First-principles data

Compound	System	Method	Remark	log10 of the first-order rate constant for reaction of the adsorbed species, in s⁻¹, at 250 °C
wurtzite CoO(0001) with 5.7 bridging OH per nm² (a model of cobalt's native oxide), carrying the product of MoOF4 → MoOF3* + F*	reaction MoOF3* + H2 → MoHF3(OH)*, in-plane cell area 1.40 nm², pressure of the gas 10 Pa	transition-state theory on rev-vdW-DF2//r2SCAN+rVV10	not checked against measurements; the precursor's own reaction is doubtful; this method nearly closes the oxide's gap; with estimated vibrations	-3.0
amorphous HfO2 with 6.7 OH per nm²	reaction O-[C3H9Si]* + InMe3 → O-InMe2* + [C3H9Si]Me (InMe3 = trimethylindium) at a full inhibitor layer of (dimethylamino)trimethylsilane (bound by SiMe3(NMe2) + H* → SiC3H9* + C2H7N; 2.5 per nm²), less one molecule per cell,, 1.19 nm² cell, gas at 10 Pa	transition-state theory on optB88-vdW//r2SCAN+rVV10	not checked against measurements; one patch of a glass that a learned potential made; with estimated vibrations	-10.4
bare Mo(110)	reaction Ta(NtBu)(NMe2)3 → Ta(NtBu)(NMe2)2* + NMe2* (Ta(NtBu)(NMe2)3 = (tert-butylimido)tris(dimethylamido)tantalum) at a full inhibitor layer of (dimethylamino)trimethylsilane (bound by SiMe3(NMe2) → SiC5H14N* + ½ H2; 2.0 per nm²), 1.54 nm² cell, gas at 10 Pa	transition-state theory on optB88-vdW//r2SCAN+rVV10	not checked against measurements; from a constrained structure, not a true saddle; the inhibitors move aside, over an unknown barrier; with estimated vibrations	-8.6
H-terminated Si₀.₅Ge₀.₅(100)-(2×1) (one H per dimer atom)	reaction PH2(tBu) → PH2* + tBu* (opening one of the surface's Si-Ge bonds; PH2(tBu) = (tert-butyl)phosphine), in-plane cell area 1.22 nm², pressure of the gas 10 Pa	transition-state theory on rev-vdW-DF2//r2SCAN+rVV10	this method missed its lab check on sticking probabilities; a lower path may exist; one random arrangement of the alloy; with estimated vibrations	-7.3
amorphous SiO₂ with 4.1×10¹⁴ OH/cm²	reaction Ru(tmm)(CO)3 → Ru(tmm)(CO)2* + CO (Ru(tmm)(CO)3 = tricarbonyl(trimethylenemethane)ruthenium) at a full inhibitor layer of octylphosphonic acid (bound by OctPO3H2 + OH* → PC8H18O3* + H2O; 4.1 per nm²), less one molecule per cell,, in-plane cell area 1.45 nm², pressure of the gas 10 Pa	transition-state theory on ωB97M-V//r2SCAN+rVV10	not checked against measurements; a higher saddle may lie on the way; from a constrained structure, not a true saddle; one patch of a glass that a learned potential made; the reference layer relaxed to a lower form; the slab has a lower form; with estimated vibrations	-9.9
bare Cu(111) surface	reaction Co(CO)3(NO) → Co(CO)2(NO)* + CO* at a full inhibitor layer of butanethiol (bound by BuSH → C4H9S* + ½ H2; 6.1 per nm²), in-plane cell area 1.48 nm², pressure of the gas 10 Pa	transition-state theory on rev-vdW-DF2//r2SCAN+rVV10	not checked against measurements; from a constrained structure, not a true saddle; the inhibitors move aside, over an unknown barrier; with estimated vibrations	-24.5
Si(100)-(2×1), with one H on each dimer atom, carrying the product of Ru(PhEt)(Et-chd) → Ru(PhEt)* + Et-chd	reaction RuH(PhEt)* + H2 → RuH2(PhEt·H)*, in-plane cell area 1.18 nm², pressure of the gas 10 Pa	transition-state theory on rev-vdW-DF2//r2SCAN+rVV10	not checked against measurements; a lower path may exist; the precursor's own reaction is doubtful; with estimated vibrations	0.5
TiN (100), bare	reaction [C5H7O2]* + Mo(CO)6 → [C5H7O2]Mo(CO)5* + CO at a full inhibitor layer of acetylacetone (enol) (bound by Hacac → C5H7O2* + ½ H2; 3.4 per nm²), less one molecule per cell,, in-plane cell area 1.78 nm², pressure of the gas 10 Pa	transition-state theory on optB88-vdW//r2SCAN+rVV10	not checked against measurements; from a constrained structure, not a true saddle; with estimated vibrations	-11.3
a-Si₃N₄ with 4.3 NH₂/nm² and 4.3 NH/nm²	reaction N-H* + CCTBA → N-Co2(CO)6(C6H10·H)* (with further changes of bonds; CCTBA = dicobalt hexacarbonyl tert-butylacetylene), in-plane cell area 1.16 nm², pressure of the gas 10 Pa	transition-state theory on HSE06-D3(BJ)//r2SCAN+rVV10	r2SCAN+rVV10 missed its lab check on sticking probabilities; a higher saddle may lie on the way; a lower path may exist; a lower, reacted state exists; its edge-sharing tetrahedra may be unusually reactive; one patch of a glass that a learned potential made; the slab has a lower form; with estimated vibrations	-6.2
bare Ru(0001) surface	reaction [C4H9S]* + Al(iBu)3 → iBu* + [C4H9S]Al(iBu)2 (Al(iBu)3 = triisobutylaluminium) at a full inhibitor layer of butanethiol (bound by BuSH → C4H9S* + ½ H2; 5.7 per nm²), in-plane cell area 1.57 nm², pressure of the gas 10 Pa	transition-state theory on rev-vdW-DF2//r2SCAN+rVV10	not checked against measurements; a surface atom is drawn up, over an unknown barrier; an inhibitor lifts off the surface, over an unknown barrier; from a constrained structure, not a true saddle; with estimated vibrations	-38.1
amorphous Ta₂O₅ with 4.7×10¹⁴ OH/cm²	reaction SiMe3(NMe2) → SiMe3* + NMe2* (SiMe3(NMe2) = (dimethylamino)trimethylsilane), in-plane cell area 1.27 nm², pressure of the gas 10 Pa	transition-state theory on optB88-vdW//r2SCAN+rVV10	r2SCAN+rVV10 missed its lab check on sticking probabilities; one patch of a glass that a learned potential made; the slab has a lower form; with estimated vibrations	4.0
amorphous Al2O3 with 7.2 OH per nm²	reaction O-[C3H9Si]* + InCp → O-In* + [C3H9Si]C5H5 (InCp = (cyclopentadienyl)indium) at a full inhibitor layer of (dimethylamino)trimethylsilane (bound by SiMe3(NMe2) + H* → SiC3H9* + C2H7N; 2.7 per nm²), less one molecule per cell,, 1.11 nm² cell, gas at 10 Pa	transition-state theory on ωB97M-V//r2SCAN+rVV10	not checked against measurements; one patch of a glass that a learned potential made; the slab has a lower form; with estimated vibrations	-11.4
hydroxylated monoclinic ZrO2(-111), with 4.5 bridging OH per nm², carrying the product of O-H* + Ru(cymene)(chd) → O-Ru(cymene)(chd·H)*	reaction Ru(cymene)(chd·H)* + H2 → Ru(chd·H)(H2)* + cymene (with the co-reactant's H-H bond parted), in-plane cell area 1.33 nm², pressure of the gas 10 Pa	transition-state theory on optB88-vdW//r2SCAN+rVV10	not checked against measurements; a higher saddle may lie on the way; a lower path may exist; the saddle covers only part of the step	6.4
amorphous TiO2 with 4.1 OH per nm², carrying the product of O-H* + Ru(chd)(CO)3 → O-Ru(CO)3(chd·H)*	reaction Ru(CO)3(chd·H)* + H2 → Ru(CO)2(chd·H)(H2)* + CO, in-plane cell area 1.46 nm², pressure of the gas 10 Pa	transition-state theory on ωB97M-V//r2SCAN+rVV10	not checked against measurements; a lower path may exist; one patch of a glass that a learned potential made; the ligand could probably leave far faster unaided; with estimated vibrations	-1.9
bare W(110)	reaction Hf(NEtMe)4 → C12H31HfN4* + H* (by C-H scission; Hf(NEtMe)4 = tetrakis(ethylmethylamido)hafnium) at a full inhibitor layer of aniline (bound by aniline → C6H6N* + ½ H2; 2.7 per nm²), 1.48 nm² cell, gas at 10 Pa	transition-state theory on optB88-vdW//r2SCAN+rVV10	not checked against measurements; with estimated vibrations	1.5
hydroxylated rutile SnO₂ (110) slab with 4.7 terminal OH/nm² and 4.7 bridging OH/nm²	reaction O-[C3H9Si]* + HfCl4 → O-HfCl3* + [C3H9Si]Cl at a full inhibitor layer of (dimethylamino)trimethylsilane (bound by SiMe3(NMe2) + H* → SiC3H9* + C2H7N; 2.3 per nm²), less one molecule per cell,, in-plane cell area 1.29 nm², pressure of the gas 10 Pa	transition-state theory on rev-vdW-DF2//r2SCAN+rVV10	not checked against measurements; from a constrained structure, not a true saddle; sensitive to the slab's thickness; with estimated vibrations	-11.4
bare Ge(100), with buckled dimers (p(2×2))	reaction PH2(tBu) → PH2* + tBu* (PH2(tBu) = (tert-butyl)phosphine), 1.28 nm² cell, gas at 10 Pa	transition-state theory on HSE06-D3(BJ)//r2SCAN+rVV10	r2SCAN+rVV10 missed its lab check on sticking probabilities; a higher saddle may lie on the way; a lower path may exist; a structure isn't fully relaxed; an approximate top, which may be no true saddle; with estimated vibrations	-8.0
amorphous MoO3 with 4.1 OH per nm² (a model of molybdenum's native oxide)	reaction [C2H3O2]* + Ru(tmm)(CO)3 → [C2H3O2]Ru(tmm)(CO)2* + CO (Ru(tmm)(CO)3 = tricarbonyl(trimethylenemethane)ruthenium) at a full inhibitor layer of acetic acid (bound by AcOH + OH* → C2H3O2* + H2O; 4.1 per nm²), 1.46 nm² cell, gas at 10 Pa	transition-state theory on optB88-vdW//r2SCAN+rVV10	not checked against measurements; a structure isn't fully relaxed; from a constrained structure, not a true saddle; one patch of a glass that a learned potential made; the reference layer relaxed to a lower form; with estimated vibrations	-3.4
H/4H-SiC(0001) (one H on every first-layer Si)	reaction Si-H* + MoF6 → Si-MoF5* + HF, in-plane cell area 0.98 nm², pressure of the gas 10 Pa	transition-state theory on optB88-vdW//r2SCAN+rVV10	r2SCAN+rVV10 missed its lab check on sticking probabilities; an electron probably moves on adsorption; its electronic state is in doubt; on the hexagonally stacked one of this polytype's two terraces; with estimated vibrations	-12.9
disordered RuO2 layer on Ru(0001), with 3.8 OH per nm² (a model of ruthenium's native oxide)	reaction HfCp(OMe)3 → Hf(OMe)3* + C5H5* (HfCp(OMe)3 = (cyclopentadienyl)trimethoxohafnium), 1.57 nm² cell, gas at 10 Pa	transition-state theory on rev-vdW-DF2//r2SCAN+rVV10	this method missed its lab check on sticking probabilities; a lower path may exist; includes a change of the surface's moments; includes a rearrangement of the surface; its electronic state is in doubt; one patch of a glass that a learned potential made; with estimated vibrations	-2.1